Simulation summary

Q: What does transition-state theory on r2SCAN+rVV10 give for the reaction Ru(chd)(CO)2* + H2 → Ru(chd)(CO)2(H2) (which leaves the surface) on TiN(111), with a full layer of O in the places of the next N, and H on one O in three, carrying the product of Ru(chd)(CO)3 → Ru(chd)(CO)2* + CO (0.93 nm² cell, gas at 10 Pa) (remark: not checked against measurements)?
A: The log10 of the net turnover frequency in s⁻¹ at 150 °C, neglecting competing reactions is -2.4, the log10 of the net turnover frequency in s⁻¹ at 250 °C, neglecting competing reactions is -1.2, the log10 of the net turnover frequency in s⁻¹ at 350 °C, neglecting competing reactions is -0.4 and the log10 of the net turnover frequency in s⁻¹ at 450 °C, neglecting competing reactions is 0.2.

Q: What does transition-state theory on r2SCAN+rVV10 give for the reaction RuO4 → RuO3(Cl)* + O* (insertion of its Ru=O into the surface's bond to Cl, with what it took from the surface in brackets, in which further bonds part too) on Cu(100) with 0.5 ML Cl in fourfold hollows, c(2×2) (10 Pa gas pressure, 1.01 nm² cell) (remark: this method missed its lab check on sticking probabilities; a higher saddle may lie on the way; other bonds change too; the saddle may be that of another motion)?
A: The log10 kr (reverse reaction, kr in s⁻¹) at 250 °C is -0.8.